Computed values

formula	space group	system	theory	volume [Å³ per atom]
lead silicide PbSi7	No. 146	-	PET-OMAD-S (machine-learned potential)	19.6
intermetallic Ti3Mo2Ni	No. 123	-	r2SCAN	15.0
Al2GaB2P5	No. 8	-	r2SCAN	16.6
IGZO (InGaZnO4)	No. 160	+1% biaxial strain parallel to (0001)	PET-OMat-S (machine-learned potential)	12.3
zirconium nickel copper silicide ZrNiCuSi2	No. 119	uniaxially strained by -1.2% along [100]	LDA	13.3
intermetallic CoPt5	No. 123	-	HSE06	14.8
scandium gallium aluminum phosphide Sc2GaAl3P6	No. 157	-	HSE06	22.4
intermetallic Sc2AgGa	No. 225	-	r2SCAN	19.4